Computed values

We ran PBEsol on the band of the Si-O stretch of OH bonded to Si (mixed with the motion of the slab's own bonds; bend of OH bonded to Si; the higher in wavenumber of 2 such; 2 modes per cell) at the reacting site before the step O-MoCl4* + SiH4 → O-MoHCl3* + SiH3Cl (earlier: MoCl5 binds at O-H and loses Cl as HCl) on α-cristobalite SiO2(101) with 4.9 single silanols per nm² (1.6 nm² cell) (remark: not checked against measurements) and found that its IR intensity per cell with the field normal to the surface is 130 km/mol.